1. BaTi2As2O (P4/mmm, tetragonal), neutral As_Ti, 24-atom cell, μ_i = μ_i(pure element): DFT-PBEsol formation energy E_f 4.19 eV
2. Al2TeSe, neutral V_Se in a sheet, 36-atom cell, μ_i = μ_i(pure element): MACE-MPA-0+D3(BJ) (machine-learned potential) formation energy E_f 3.40 eV
3. SnSSe, neutral Sn vacancy (next to 4 S and 2 Se) in a sheet, 27-atom cell, from the pure elements: DFT-PBE (remark: doubtful: it includes the strain energy of another functional's geometry) formation energy E_f 3.03 eV
4. C11b WSi2, neutral O_i, 27-atom cell, Si-rich growth conditions: DFT-PBEsol (remark: doubtful: it includes the strain energy of another functional's geometry) formation energy E_f 1.52 eV
5. GeSi2 (C2/m, monoclinic), neutral Ge_Si (next to 2 Ge and 2 Si), biaxially strained by -3% in the (001) plane ({311} in cubic notation), cell of 36 atoms, germanium-rich conditions: PBE+D3(BJ) (remark: doubtful: it includes the strain energy of another functional's geometry) formation energy E_f 0.15 eV
6. SnSi2C3 (Imm2, orthorhombic), neutral V_C (4-fold site), 30-atom cell, μ_i = μ_i(pure element): DFT-PBE formation energy E_f 1.79 eV
7. ReMoW2S8, neutral W vacancy in a sheet, 36-atom cell, from the pure elements: MACE-MPA-0 (machine-learned potential) formation energy E_f 4.08 eV
8. Hf3TiS4Se4 (P3m1, trigonal), neutral S_Se (site 1 of 4), 48-atom cell, μ_i = μ_i(pure element): DFT (r2SCAN) (remark: doubtful: it includes the strain energy of another functional's geometry) formation energy E_f -0.52 eV
9. KMnBi (P4/nmm, tetragonal), neutral V_Mn, 24-atom cell, μ_i = μ_i(pure element): DFT-PBEsol formation energy E_f 0.34 eV
10. AlPO4 (I-4, tetragonal), neutral V_Al, in-plane strain: -1% biaxial, plane: (001), cell size: 30 atoms, μ_i = μ_i(pure element): DFT (LDA) (remark: doubtful: it includes the strain energy of another functional's geometry) formation energy E_f 14.14 eV
11. W4SSe7 (Pm, monoclinic), neutral V_Se (site 5 of 7), 24-atom cell, μ_i = μ_i(pure element): rVV10 formation energy E_f 2.98 eV
12. ZnSnAs2 (R3m, rhombohedral), neutral Zn_As (next to 1 Sn and 3 Zn), 28-atom cell, μ_i = μ_i(pure element): revTPSS (remark: doubtful: it includes the strain energy of another functional's geometry) formation energy E_f 2.02 eV
13. ScGa4Al3N8 (Pm, monoclinic), neutral V_N (site 1 of 8), 32-atom cell, μ_i = μ_i(pure element): DFT (r2SCAN) formation energy E_f 3.31 eV
14. c-Si, neutral O_i, 32-atom cell, μ_i = μ_i(pure element): SevenNet-0 (machine-learned potential) formation energy E_f -2.45 eV
15. TlGeI3 (Cmcm, orthorhombic), neutral V_I (site 2 of 2), 30-atom cell, μ_i = μ_i(pure element): DFT (r2SCAN) (remark: doubtful) formation energy E_f 2.57 eV
16. CuO (P4_2/mmc, tetragonal), neutral V_O, 32-atom cell, Cu-rich growth conditions: PW91 (remark: doubtful: it includes the strain energy of another functional's geometry) formation energy E_f 0.84 eV
17. InGaAl4N6 (P3m1), neutral N vacancy (site 2 of 6), 36-atom cell, from the pure elements: DFT-PBEsol formation energy E_f 5.72 eV
18. Ga4AlAs5 (Cm, monoclinic), neutral V_Ga (site 1 of 4), 30-atom cell, μ_i = μ_i(pure element): DFT-PBE formation energy E_f 3.40 eV
19. antifluorite Na2O, neutral Cu_i, 48-atom cell, O-rich growth conditions: DFT (r2SCAN) formation energy E_f 3.63 eV
20. TiP-type ZrAs, neutral B_i, 32-atom cell, As-rich growth conditions: PET-MAD-S 1.6 (machine-learned potential) formation energy E_f 1.71 eV
21. In2GaN3 (C2/m), neutral Ga vacancy, under +2.25% of biaxial strain in the (10-10) plane ({211} on the underlying cubic axes), 24-atom cell, from the pure elements: PET-OMat-S (machine-learned potential) formation energy E_f 4.41 eV
22. GeBi2Se2Te2 (R3m, rhombohedral), neutral Se_Bi (site 1 of 2), 28-atom cell, μ_i = μ_i(pure element): PET-OMat-S (machine-learned potential) (remark: doubtful: it includes the strain energy of another functional's geometry) formation energy E_f 1.09 eV
23. HgZnTe2 (P6_3mc, hexagonal), neutral V_Zn, 32-atom cell, μ_i = μ_i(pure element): optB88-vdW (remark: doubtful: it includes the strain energy of another functional's geometry) formation energy E_f 1.36 eV
24. InAl3N4 (P3m1, trigonal), neutral V_N (site 1 of 8), 48-atom cell, μ_i = μ_i(pure element): PET-OMat-S (machine-learned potential) formation energy E_f 3.60 eV
25. CdZnO2 (Pmn2_1, orthorhombic), neutral Cu_i, 32-atom cell, μ_i = μ_i(pure element): DFT-PBEsol formation energy E_f 1.73 eV
26. KInS2 (R-3m), neutral In-on-K antisite, 28-atom cell, from the pure elements: DFT (LDA) (remark: doubtful: it includes the strain energy of another functional's geometry) formation energy E_f 1.94 eV
27. Hf4SeS3Te4, neutral Se_Te (site 1 of 2) in a sheet, 36-atom cell, μ_i = μ_i(pure element): DFT (r2SCAN) (remark: doubtful: it includes the strain energy of another functional's geometry) formation energy E_f -0.98 eV
28. Ba3Sr (Fm-3m, cubic), neutral V_Ba (next to 8 Ba), 32-atom cell, Ba-rich growth conditions: DFT-PBEsol formation energy E_f 0.95 eV
29. PdCu3 (P4/mmm), neutral Cu vacancy (site 1 of 2), under -2% of biaxial strain in the (001) plane, 32-atom cell, Pd-rich: r²SCAN+rVV10 (remark: doubtful: it includes the strain energy of another functional's geometry) formation energy E_f 1.20 eV
30. kesterite-type Cu2ZnSnS4, neutral Sn_i, 32-atom cell, μ_i = μ_i(pure element): optB88-vdW (remark: doubtful: it includes the strain energy of another functional's geometry) formation energy E_f 2.37 eV
31. HfTiSn2S8 (P3m1, trigonal), neutral V_S (site 2 of 8), 36-atom cell, μ_i = μ_i(pure element): PBE+D3(BJ) formation energy E_f 1.79 eV
32. Ba2ScTaO6 (P4/mmm, tetragonal), neutral V_Ba, 30-atom cell, μ_i = μ_i(pure element): DFT-PBEsol (remark: doubtful) formation energy E_f 8.54 eV